Calculated properties

At the r²SCAN+U and HSE06 level, ZnFeRhO4 (space group Imma, #74) shows a highest polar longitudinal frequency of 653 cm-1.
According to HSE06 + SOC, positive charge carriers (holes) in hexagonal chromium disilicide has a Seebeck coefficient at 600 K (doping 1e+18 per cm³) of 723 μV/K, a Seebeck coefficient at 600 K (doping 1e+19 per cm³) of 524 μV/K, a Seebeck coefficient at 600 K (doping 1e+20 per cm³) of 329 μV/K and a Seebeck coefficient at 600 K (doping 1e+21 per cm³) of 153 μV/K.
At the r²SCAN+rVV10 level, gold monosulfide (space group C2/m, #12) (for T = 300 K) shows a cubic forces at classical thermal displacements percent of harmonic of 17, a four phonon percent of heat carrying phonons scattering of 20 and a tunnelling percent of conductivity of 1.
At the r2SCAN level, La2PN (space group P2/c, #13) (for T = 600 K) shows a frequency below which heat is carried in 100 nm grains (50%) of 50 cm-1 and a frequency below which heat is carried in 100 nm grains (90%) of 147 cm-1.
At the r²SCAN+U level, NiCoMnF6 (space group P42nm) shows a nearest neighbours (Ni–F) of 2.00 Å, a nearest neighbours (Co–F) of 2.03 Å and a nearest neighbours (Mn–F) of 2.09 Å.
At the r²SCAN+rVV10 level, ZnIn2Te2Se2 (space group P1, #1) shows a computed band gap of 1.24 eV.
According to r2SCAN, Ca2NbWN5 (space group Cmc21, #36) (for T = 600 K) has a lattice thermal conductivity within one 100 nm grain (a) of 4.1 W/(m K), a lattice thermal conductivity within one 100 nm grain (b) of 1.3 W/(m K) and a lattice thermal conductivity within one 100 nm grain (c) of 1.4 W/(m K).
At the HSE06 + SOC level, electrons in the conduction band of Sr2PbO4-type dicadmium stannate shows a highest power factor over relaxation time (300 K) of 1.9 ×10¹⁰ W/(m K² s), a highest power factor over relaxation time (600 K) of 5.1 ×10¹⁰ W/(m K² s) and a highest power factor over relaxation time (900 K) of 9.3 ×10¹⁰ W/(m K² s).
According to r²SCAN+rVV10, hafnium nitride bromide (space group Pmmn, #59) (for T = 300 K) has a cubic forces at classical thermal displacements percent of harmonic of 13, a four phonon percent of heat carrying phonons scattering of 17 and a tunnelling percent of conductivity of 1.
At the r2SCAN level, Na3Sr2TaO6 (space group C2/m, #12) shows a rms displacement at 298 K (Na, a) of 0.134 Å, a rms displacement at 298 K (Na, b) of 0.125 Å, a rms displacement at 298 K (Na, c) of 0.112 Å, a rms displacement at 298 K (Sr, a) of 0.070 Å, a rms displacement at 298 K (Sr, b) of 0.070 Å and a rms displacement at 298 K (Sr, c) of 0.099 Å.
At the r2SCAN level, ZnMoN2 (space group P63/mmc, #194) (for T = 300 K) shows a frequency below which heat is carried in 100 nm grains (50%) of 182 cm-1 and a frequency below which heat is carried in 100 nm grains (90%) of 304 cm-1.
According to r²SCAN+rVV10, SnP2Se3S3 (space group R3) (remark: without LO-TO splitting) has a highest zone-center phonon of 543 cm⁻¹.
According to r2SCAN, chalcopyrite magnesium germanium diarsenide has a rms displacement along one axis (Mg, 0 K) of 6.1 pm, a rms displacement along one axis (Mg, 300 K) of 11.8 pm, a rms displacement along one axis (Ge, 0 K) of 4.2 pm, a rms displacement along one axis (Ge, 300 K) of 9.5 pm, a rms displacement along one axis (As, 0 K) of 4.4 pm and a rms displacement along one axis (As, 300 K) of 10.0 pm.
According to r²SCAN + SOC, AgBi2S3Cl (space group P21/m, #11) (remark: The undoped crystal's own electrons and holes change the coefficient by 10 μV/K or more up to 10¹⁸ per cm³ at 600 K and up to 10¹⁹ at 900 K, and the second set's often at heavier doping and lower temperature too. Those values hang on the gap, and on giving electrons and holes the same relaxation time. r2SCAN usually makes a gap too narrow. HSE06 gives these bands a gap of 1.16 eV) has a undoped conductivity over relaxation time (600 K) of 0.0061 ×10¹⁸ per Ω m s and a undoped conductivity over relaxation time (900 K) of 0.13 ×10¹⁸ per Ω m s.
According to r²SCAN+rVV10, Sr3AlP3 (space group Cmce, #64) has a rms displacement at 298 K (P, a) of 0.095 Å, a rms displacement at 298 K (P, b) of 0.103 Å and a rms displacement at 298 K (P, c) of 0.095 Å.
At the r²SCAN + SOC level, electrons in Ag3HfF7 (space group Cm) shows a highest power factor over relaxation time (300 K) of 3.4 ×10¹⁰ W/(m K² s), a highest power factor over relaxation time (600 K) of 9.4 ×10¹⁰ W/(m K² s) and a highest power factor over relaxation time (900 K) of 17 ×10¹⁰ W/(m K² s).